Calculated properties

dried amorphous SiO2, with strained, exposed Si and 1.4 free OH per nm², C atom (in C3H8N; bonded to 3 H and N; one of 2 alike) of reacted Hf(NEtMe)4 (split into C6H16HfN2 (on O and Si) and 2 × C3H8N (on Si)), coverage 0.69 per nm²
functional: HSE06 ΔSCF on r²SCAN+rVV10 geometries
remark: its lab check passed, but had no case like this; one small patch, and a learned potential made the glass; the surface is metastable, as it has a lower form; other products may be lower
carbon 1s ionisation energy referred to the adsorbate-free surface's vacuum level after calibration against a single measured line: 290.93 eV